Computed values

[PBEsol on rescaled r²SCAN geometries] WC (P-6m2), free-standing 1.28 nm thick (0001) film, 9 atomic layers, both faces W-terminated, 300 K, current along [1-100] (remark: not checked against measurements): ballistic conductance per width = 6.99 G₀/nm, ballistic conductance per cross-sectional area = 0.426 ×10¹⁵ S/m², ratio to the bulk's ballistic conductance per area = 1.40, ratio to the bulk's conductivity (at the same constant relaxation time) = 1.44
[r²SCAN+rVV10] a-SiO2 (4.1 OH/nm²), surface Si atom (bonded to 3 O, and to O of the adsorbate; 1.8 Å below the adsorbate-free surface's top heavy atom) beside the adsorbed product of the step OH* + CF3COOH → O2CCF3* + H2O, adsorbed at a surface density of 0.69 × 10¹⁴ per cm² (remark: one small patch, and a learned potential made the glass; the surface is metastable, as it has a lower form; the product may have lower forms): shortest bond length Si-O = 1.59 Å, longest bond length Si-O = 1.63 Å, bond length Si-O (to the adsorbate) = 1.67 Å
[BEEF-vdW + harmonic transition-state theory on rescaled rev-vdW-DF2 geometries and vibrations] outward hydrogen transport at the (100)-oriented copper surface, 1.7 at./nm² of H, subsurface-to-surface migration between the most stable sites, starting depth up to 2.15 Å, not corrected for tunneling: log10 of the rate constant in s⁻¹ (200 °C) = 9.6, log10 of the rate constant in s⁻¹ (300 °C) = 10.2, log10 of the rate constant in s⁻¹ (400 °C) = 10.6
[HSE06 on r²SCAN geometries] underdense amorphous InGaZnO4 of density 5.53 g/cm³, Ga atom (bonded to 4 O; to 5 O without the defect; 2.35 Å from the defect) at an O vacancy (charge +2; the missing O was bonded to 3 Ga and 1 Zn; nearest metals Ga at 2.1 Å, Zn at 2.3 Å, Ga at 2.4 Å, Ga at 2.4 Å and Ga at 3.1 Å) (remark: such values missed their lab check; a learned potential made the glass): quadrupole coupling C_Q of ⁷¹Ga = -17.4 MHz
[r²SCAN with HSE06 band edges] monoclinic HfO2 (P21/c), Mo on Hf's site (remark: a charge may not be stable; a further charge may be stable): lowest stable charge = -4 e
[optB88-vdW//r²SCAN+rVV10] 0.25 ML O(hcp)/Ru(0001) in the (2×2) phase, reaction RuCp2 → C10H9Ru* + H* (by C-H scission, on the surface's metal atoms; RuCp2 = bis(cyclopentadienyl)ruthenium), A = 1.01 nm² per cell (remark: not checked against measurements): reaction energy (from the separated reactants to the adsorbed products, with the surface annealed) = -0.89 eV
[r²SCAN+rVV10] SiH3(NMe2) adsorbed on Si(110), with one H on each top Si atom, coverage 0.80 per nm², intact: deformation energy of the surface = 0.00 eV, deformation energy of the adsorbate = 0.01 eV, interaction energy of the deformed adsorbate and surface = -0.36 eV, nonlocal dispersion term of the adsorption energy = -0.24 eV
[HSE] zinc-blende GaAs (F-43m), B on Ga's site next to a vacancy of As, in its lowest form at each charge (remark: a charge isn't stable at this strain): change in formation energy at -2% biaxial strain in the (001) plane in the most favourable orientation (charge +3, Fermi level at the valence band top) = 275 meV
[PBE0-D3(BJ) on r²SCAN+rVV10 geometries] amorphous Si2N2O, reaction Si-N + NH3 → Si-NH2 + H-N of one molecule with one Si-N bond, at one 1.76 Å bond picked for a low transition state, with the attacked Si bonded to 2 O and 2 N, and the leaving N to 3 Si at angles of 116° and 130° to the bond (remark: the same calculation in r2SCAN+rVV10 missed its lab check on reaction energies; a learned potential made the glass): reaction energy (from the free gas and the empty glass, negative if favourable) = -0.89 eV
[RPBE//rev-vdW-DF2] Ir(CH3)F5* fragmentation step giving IrF5* + CH3* on an IrAl(110) slab with an Al/Ir mixed termination (remark: this method puts whole depositions too far uphill): reaction energy (each species adsorbed separately) = -0.83 eV
[rev-vdW-DF2] CH3CHCHC_ads → CH2CHCHC_ads + H_ads on silicon-terminated TiSi2(111) with the C54 structure (remark: not checked against measurements; the surface itself rearranges): reaction energy (each species adsorbed separately) = 0.13 eV
[r²SCAN+rVV10] clean Mo(110) surface, reaction GaMe3 → GaMe2* + Me* (GaMe3 = trimethylgallium) at a full inhibitor layer of aniline (bound by aniline → C6H6N* + ½ H2; 2.6 per nm²), A = 1.54 nm² per cell (remark: not checked against measurements; the inhibitors move aside, over an unknown barrier): reaction energy (from the separated reactants to the adsorbed products) = 0.39 eV
[r²SCAN ΔSCF on HSE06 geometries] Al2O3/cation-terminated In0.5Ga0.5As(001), O atom (bonded to 3 Al at 1.77 to 2.12 Å; 2.8 Å from the defect's centre; 2.7 Å into the amorphous Al2O3 from the interface) at an O vacancy (charge 0; 3.3 Å into the amorphous Al2O3 from the interface) in a stack (remark: atoms' shifts narrowly missed their lab check; one small model of the interface; the alloy is an ordered stand-in): core-level O 1s binding-energy shift (relative to the same atom without the defect) = 0.46 eV
[r²SCAN+rVV10] a 6-atom Ru cluster on monolayer WS2, lowest heaped or upright form (remark: its magnetic state differs between methods): shortest Ru-Ru distance within the cluster = 2.48 Å, shortest distance to a surface S atom = 2.19 Å, net Bader charge on the cluster = 0.85 e, net Hirshfeld spin moment on the cluster = 9.3 μB, adhesion energy against the free cluster frozen in this shape (positive if bound) = 5.75 eV
[LAK on r²SCAN geometries] amorphous mixed oxide of indium, gallium and zinc in the atomic proportions 1:3:6, Ga atom (neighbours O at 1.83, 1.90 and 1.90 Å; nearest metal Zn at 2.93 Å; 1.81 Å from the defect) with the most spin in its sphere at an O vacancy (charge +1; the missing O was bonded to 2 Ga and 1 Zn; nearest metals Ga at 1.8 Å, Zn at 2.2 Å, Ga at 2.3 Å, Zn at 3.1 Å and Ga at 3.1 Å) (remark: a learned potential made the glass; it may ionize in a larger cell; this form is never the stable one in HSE06): net s spin on the atom (in its PAW sphere) = 0.139 electrons, net p spin on the atom (in its PAW sphere) = 0.103 electrons, net d spin on the atom (in its PAW sphere) = 0.000 electrons
[PBE0-D3(BJ)] gaseous WOF4(OMe2): shortest W-O distance (centre to ligand) = 1.672 Å, longest W-O distance (centre to ligand) = 2.365 Å, W-F distance (centre to ligand) = 1.855 Å, intrinsic atomic orbital charge on the central W = 2.25 e, Bader charge on the central W = 3.32 e